DFT results

Compound; Case; Method; Remark; Nearest-neighbour Pt–O distance, charge state +6 [Å]; Platinum displacement from the lattice site in the +6 charge state [Å]; Nearest-neighbour Pt–O distance, charge state +5 [Å]; Platinum displacement from the lattice site in the +5 charge state [Å]; Nearest-neighbour Pt–O distance, charge state +2 [Å]; Platinum displacement from the lattice site in the +2 charge state [Å]
rhombohedral TiBaO3; barium-site platinum; r2SCAN; this charge state isn't settled; 1.94; 1.02; 1.96; 1.01; 1.90; 0.99